We ran r2SCAN+rVV10 on one H2O molecule in porous organosilicate glass (SiCOH) with a CH3:Si ratio of 2:3 (Si27C18O45H54 model) (at the migration bottleneck of one glass model, centred 1.65 Å from the nearest atom before gas insertion, tightest contact 2.36 Å from guest H to host H) (remark: this method missed its lab check on average over such films; the glass is a bond-switching model; a lower path may be missing) and found that its barrier to permeation (highest point of the easiest path through the glass, relative to the free gas) is -0.24 eV, its barrier to diffusion (highest point of the easiest path through the glass, relative to the lowest site) is 0.20 eV and its zero-point correction to the barrier to permeation is 0.05 eV.
When one H2 molecule in GeS2 in non-crystalline form (single-cell bottleneck in a ring containing 9 germanium and 9 sulfur atoms, center-to-nearest-atom distance 2.64 Å in the pristine glass, closest approach 2.81 Å between H and S) is calculated with rev-vdW-DF2 on r2SCAN+rVV10 geometries (remark: not checked against measurements; a learned potential made the glass; one of the path's saddles is unconfirmed, so the barrier may be too low), the barrier to permeation (highest point of the easiest path through the glass, relative to the free gas) is 0.12 eV and the barrier to diffusion (highest point of the easiest path through the glass, relative to the lowest site) is 0.24 eV.
When one Kr atom in densified a-SiO2 (single-cell bottleneck in a ring containing 7 silicon and 7 oxygen atoms, center-to-nearest-atom distance 1.91 Å in the pristine glass, closest approach 2.63 Å between Kr and O) is calculated with rev-vdW-DF2 on r2SCAN+rVV10 geometries (remark: not checked against measurements; the glass is a bond-switching model), the barrier to permeation (highest point of the easiest path through the glass, relative to the free gas) is 3.02 eV and the barrier to diffusion (highest point of the easiest path through the glass, relative to the lowest site) is 2.62 eV.
When one triplet O2 molecule in fluorosilicate glass (SiOF) with 7% F (modelled as Si36F8O68) (at one cell's bottleneck, in a ring of 9 Si and 9 O atoms, centred 1.72 Å from the nearest atom of the undisturbed glass, closest contact O to F 2.45 Å) is calculated with r2SCAN+rVV10 (remark: not checked against measurements; the glass is a bond-switching model; the search can miss sites where the gas takes an electron or reacts), the barrier to permeation (highest point of the easiest path through the glass, relative to the free gas) is 0.68 eV, the barrier to diffusion (highest point of the easiest path through the glass, relative to the lowest site) is 0.99 eV and the zero-point correction to the barrier to permeation is 0.04 eV.